First-principles data

crystal & space group & measured & method & result \\
\hline
BaGe$_{4}$O$_{9}$ & Pnc2 & BaGe4O9 (hexagonal): density 5.09 g/cm³ & DFT (r2SCAN) & theoretical density 5.01 g/cm^3; decomposition energy ΔE$_{d}$ (compound minus competing phases) 37 meV atom⁻¹; cohesive energy (E$_{coh}$) 5.14 eV/atom \\
Th$_{7}$Ge$_{2}$Si$_{11}$ & Pm & - & DFT (r2SCAN) & theoretical density 8.09 g/cm^3; decomposition energy ΔE$_{d}$ (compound minus competing phases) 15 meV atom⁻¹; cohesive energy (E$_{coh}$) 5.68 eV/atom; N(E$_{F}$) 0.46 per eV per atom \\
BaBe$_{13}$ & Fm-3c & - & DFT-PBEsol & theoretical density 2.89 g/cm^3; N(E$_{F}$) 0.13 per eV per atom \\
ZnMo6S14Cl10 & R3m & - & r2SCAN+D4 & theoretical density 3.04 g/cm^3; decomposition energy ΔE$_{d}$ (compound minus competing phases) 15 meV atom⁻¹ \\
(H$_{3}$O)NH$_{4}$Ge$_{2}$Cl$_{6}$ & R3 & - & r2SCAN+rVV10 & theoretical density 2.31 g/cm^3; cohesive energy (E$_{coh}$) 3.21 eV/atom \\
Na$_{3}$Y$_{4}$AgSe$_{2}$S$_{6}$ & R-3m & - & DFT (r2SCAN) & theoretical density 3.97 g/cm^3; decomposition energy ΔE$_{d}$ (compound minus competing phases) 30 meV atom⁻¹; cohesive energy (E$_{coh}$) 4.78 eV/atom \\
Li$_{2}$Ga$_{2}$Ge$_{2}$Si$_{8}$Se$_{2}$S & P-3m1 & - & r2SCAN+rVV10 & theoretical density 3.35 g/cm^3; cohesive energy (E$_{coh}$) 4.18 eV/atom \\
InGa$_{7}$N$_{8}$ & Cm & - & r2SCAN+rVV10 & theoretical density 6.27 g/cm^3; decomposition energy ΔE$_{d}$ (compound minus competing phases) 29 meV atom⁻¹; cohesive energy (E$_{coh}$) 4.48 eV/atom \\
UCo2B2 & I4/mmm & - & DFT (r2SCAN) & theoretical density 10.89 g/cm^3; decomposition energy ΔE$_{d}$ (compound minus competing phases) 32 meV atom⁻¹; cohesive energy (E$_{coh}$) 5.83 eV/atom; N(E$_{F}$) 0.34 per eV per atom \\
Ta$_{2}$SiC & P6$_{3}$/mmc & - & DFT (r2SCAN) & theoretical density 12.17 g/cm^3; decomposition energy ΔE$_{d}$ (compound minus competing phases) 68 meV atom⁻¹; cohesive energy (E$_{coh}$) 7.62 eV/atom; N(E$_{F}$) 0.28 per eV per atom \\
MgZnO$_{2}$ & P4/mmm & - & DFT (r2SCAN) & theoretical density 5.29 g/cm^3; decomposition energy ΔE$_{d}$ (compound minus competing phases) 45 meV atom⁻¹ \\
Li$_{4}$AlO$_{2}$ & R-3m & - & DFT (r2SCAN) & theoretical density 1.64 g/cm^3; cohesive energy (E$_{coh}$) 3.86 eV/atom; N(E$_{F}$) 0.162 per eV per atom \\
BiSnNb$_{2}$S$_{4}$ & P3m1 & - & r2SCAN+rVV10 & theoretical density 6.24 g/cm^3; decomposition energy ΔE$_{d}$ (compound minus competing phases) 87 meV atom⁻¹; cohesive energy (E$_{coh}$) 4.90 eV/atom; N(E$_{F}$) 0.36 per eV per atom \\
YV31C32 & Pm-3m & - & DFT (r2SCAN) & theoretical density 5.85 g/cm^3; decomposition energy ΔE$_{d}$ (compound minus competing phases) 120 meV atom⁻¹; cohesive energy (E$_{coh}$) 6.62 eV/atom; N(E$_{F}$) 0.48 per eV per atom \\
chair graphane (CH) & - & - & DFT (r2SCAN) & theoretical density 1.59 g/cm^3; cohesive energy (E$_{coh}$) 5.09 eV/atom \\
BeO & Pm-3n & BeO (P63mc): cohesive energy 282.8 kcal/mol; BeO (wurtzite, P63mc): density 3.03 g/cm³ & DFT (r2SCAN) & theoretical density 2.49 g/cm^3; cohesive energy (E$_{coh}$) 6.18 eV/atom \\